Calculated properties

Calculations on La in place of Hf paired with a vacancy of O at the 180° domain wall on (010) in polar orthorhombic (Pca21) HfO2 (with the tetragonal pattern reversed and the polar layers in register, which is locally Pbca, charge +1, defect at (0, 0, 0) and (0.25, -0.25, 0.25) of the non-polar parent's cell, 3-fold O site, one defect per 53 Å² of wall, wall moving with oxygen staying in its cation tetrahedron) with HSE06 on r²SCAN+rVV10 geometries (remark: not checked against measurements) yield an intrinsic domain-wall motion barrier (no defect) for the same wall area of 1.934 eV.

Calculations on the reaction Co(iPr-amd)2(g) + AlI3(g) → CoAl(s) + 2 CH3CN(g) + 7/2 C2H4(g) + 2 HCN(g) + 3/2 I2(g) + 3 CH4(g) (iPr-amd: N,N'-diisopropylacetamidinate) with RPBE//rev-vdW-DF2 (remark: this method missed its lab check, putting depositions too far uphill) yield an electronic energy change of the reaction, ΔE of 5.10 eV, a reaction Gibbs energy at 200 °C with all gaseous species at partial pressures of 1 bar of -3.25 eV, a reaction Gibbs energy at 300 °C with all gaseous species at partial pressures of 1 bar of -4.79 eV and a reaction Gibbs energy at 400 °C with all gaseous species at partial pressures of 1 bar of -6.31 eV.

With RPBE, we obtain for Rh/Cu(111) (single adatom) (unreacted with the surface) (remark: the same calculation in r2SCAN+rVV10 missed its lab check) an energy gain on adsorption of an isolated atom, E(slab) + E(free atom) − E(adatom/slab) of 2.98 eV.

With r²SCAN with semicore states, we obtain for an O atom (bonded to 1 Ga and 3 Zn at 1.83 to 2.12 Å) in a-In–Ga–Zn–O with cation ratio In:Ga:Zn = 1:1:4 (defect-free, quenched sample 2) (remark: such values missed their lab check; a learned potential made the glass) a ¹⁷O quadrupole coupling C_Q (eQV_zz/h) of -3.19 MHz.